{"compound": "amorphous InGaZnO4 (cooled at 270 K/ps)", "system": "O atom (bonded to 2 In and 1 Zn; 3.01 Å from the defect) at an O vacancy holding one H (charge -1; as H on metal; the missing O was bonded to 2 In and 1 Ga; nearest metals Ga at 1.6 Å, In at 2.1 Å, In at 2.7 Å, Ga at 3.5 Å and Ga at 3.6 Å)", "method": "r2SCAN", "remark": "such values missed their lab check; a learned potential made the glass; it may ionize in a larger cell; metals trap two of the electrons, and in HSE06 such forms are almost never as stable as charge +1", "quadrupole coupling C_Q of ¹⁷O [MHz]": 5.57, "field-gradient asymmetry η": 0.53}